Compound  Space group  System  Functional  Result
KLaTiO4  P4/nmm  (100) surface, 5.7 Å film  LDA  ionization energy 4.56 eV
indium gallium aluminum arsenide InGa2Al2As5  R3m, rhombohedral  -  PBEsol  hole mass (harmonic mean over directions) 0.117 m_e